PBE0-D3(BJ)//ωB97X-D3(BJ) predicts that the gas-phase dissociative electron attachment e⁻ + ZnEt(NEtMe) → Zn(NEtMe)⁻ + C2H5 (remark: not checked against measurements) has a thermochemical onset at 0 K of 1.57 eV.
ωB97M-V//ωB97X-D3(BJ) predicts that the gas-phase ion-pair formation e⁻ + Hf(NMe2)(OH)3 → Hf(NMe2)(OH)2⁺ + OH⁻ + e⁻ (remark: not checked against measurements) has a thermochemical onset at 0 K of 9.89 eV.
r2SCAN on HSE06 geometries gives interstitial Fe in alpha-quartz SiO2 (space group P3221) (charge +1, spin 3/2, about C2 symmetry, nucleus: Si with 4 O at 1.60 to 1.65 Å, 2.94 Å from the atom with the most spin, mean of 2 alike) a local spin population from Voronoi analysis of -0.003 electrons.
DFT-PBEsol predicts that the Si adatom on the FeB-type TiSi(110) surface with Si termination (outermost atoms shifted to the lowest-energy configuration found without enlarging the as-cut cell) (remark: not checked against measurements; uses lower magnetic states in which it wasn't relaxed; this form of the face wouldn't be stable in equilibrium) has an E$_{f}$^eff at 300 °C (relative to stoichiometric bulk) of 0.37 eV.
PBEsol ΔSCF on r2SCAN geometries predicts that a W atom (bonded to 2 O at 2.04 to 2.25 Å and 7 W at 2.60 to 3.19 Å; in the electrode's outer plane) in a stack of W(110)/a-SiO$_{2}$/W(110) MIM structure with 1.8 added oxygen atoms per nm² (remark: atoms' shifts narrowly missed their lab check; one small model of the interface; the stack has a lower, rebuilt form) has a W 4f7/2 BE (vs. E$_{F}$, calibrated to one measured line) of 31.22 eV, a shift in W 4f binding energy from its average over the electrode's interior tungsten atoms of 0.06 eV, an initial-state component of the tungsten 4f chemical shift from the mean peak position inside the electrode of 0.23 eV and a W 4f final-state shift (screening part only) relative to the electrode-interior mean of -0.17 eV.
transition-state theory on optB88-vdW//r2SCAN+rVV10 predicts that the reaction WCl5 → WCl4* + Cl* at a full inhibitor layer of acetylacetone (enol) (bound by Hacac → C5H7O2* + ½ H2; 3.4 per nm²) on bare TiN(100) (1.78 nm² cell, gas at 10 Pa) (remark: not checked against measurements; each molecule is taken to wait as the bound ion; the adsorbed precursor is ionized, so this holds only at about one per cell; with estimated vibrations) has a log10 of the first-order rate constant for reaction of the adsorbed species, in s⁻¹, at 400 °C of -2.2.
rev-vdW-DF2//r2SCAN+rVV10 gives HfCl4 adsorbed on a full inhibitor layer of hexanethiol (bound by HexSH → C6H13S* + ½ H2; 6.1 per nm²), less one molecule per cell, on clean (111) facet of Cu (in-plane cell area 1.48 nm²) (remark: not checked against measurements) a molecular E$_{ads}$, negative for exothermic adsorption of -0.43 eV.
harmonic transition-state theory on rev-vdW-DF2 predicts that the reaction Ru(acac)3* → Ru(acac)2* + acac* on Ru(0001) precovered with 3.8 NH per nm² (1.59 nm² cell, acac: acetylacetonate) (remark: this method missed its lab check on clean surfaces' barriers; the barrier may be too high, as the path starts above the reactants' lowest state; DFT didn't follow the whole path; may be too fast, as any rise to the separated fragments isn't counted) has a 200 °C forward rate constant, log10(k/s⁻¹) of 6.7, a 300 °C forward rate constant, log10(k/s⁻¹) of 7.7 and a 400 °C forward rate constant, log10(k/s⁻¹) of 8.4.
ωB97M-V//ωB97X-D3(BJ) gives electron ionization of gaseous Sc(NH$_{2}$)$_{3}$ with neutral loss of Sc(NH$_{2}$)$_{2}$ to leave NH$_{2}$⁺ and 2 free electrons (remark: not checked against measurements) a thermochemical onset at 0 K of 15.50 eV.
ωB97X-D3(BJ) predicts that gaseous WO(SiClF2)Cl3 has a dipole moment μ of 1.55 D.
r2SCAN+rVV10 gives the reaction S(surface) + H2O(g) → O(surface) + H2S(g) on 1L-MoS$_{2}$ after S → O exchange of 11.5 S per nm² (1.40 nm² slab cell) (remark: not checked against measurements) a mean ΔE$_{rxn}$ from zero up to this coverage of 1.42 eV and an average ΔE of reaction over the coverage range from 8.6 per nm² to the present coverage of 1.69 eV.
LAK on r2SCAN geometries predicts that an O atom (bonded to 2 In and 1 Zn; 2.72 Å from the defect) at an O vacancy (charge +2; the missing O was bonded to 3 In and 1 Ga; nearest metals Ga at 2.1 Å, In at 2.3 Å, In at 2.4 Å, In at 2.8 Å and Zn at 2.9 Å) in amorphous oxide with a metal composition of In:Ga:Zn = 3:2:1 (remark: such values missed their lab check; a learned potential made the glass; includes a lasting rearrangement of the glass) has a ¹⁷O quadrupolar coupling constant C_Q of 5.03 MHz.